DFT results

substitutional P on Ge or Si sites at the Ge/Si(110) interface, 1.59×10¹⁴ cm⁻²
functional: HSE06 hybrid DFT
energy relative to the main interface site (in place of Si, in the interior of Si): -0.03 eV
energy relative to the main interface site (in place of Si, in the third atomic layer of Si): 0.00 eV
energy relative to the main interface site (in place of Si, in the second atomic layer of Si): 0.01 eV
energy relative to the main interface site (in place of Ge, in the interior of Ge): 0.03 eV

AlTaO4/Si3Ge
functional: dielectric-dependent PBE0
remark: a learned potential made the glass; this method failed its lab check
calculated insulator gap: 6.361 eV

orthorhombic SnS(100)/cubic HfPdSn(110) interface
functional: r²SCAN+rVV10
work of separation: 1.37 J/m²
shortest distance across: 2.43 Å
interface dipole: -0.34 eV

Imma BaAg2(011) on P63mc BeO(10-10)
functional: r²SCAN+rVV10
remark: this method failed a lab check: work of separation
work of separation: 0.77 J/m²